First-principles data

cubic Ni8N [Fm-3m], no spin by vdW-DF-cx (remark: doubtful: it includes the strain energy of another functional's geometry) => E − E(FM start) 6.24 meV per Ni atom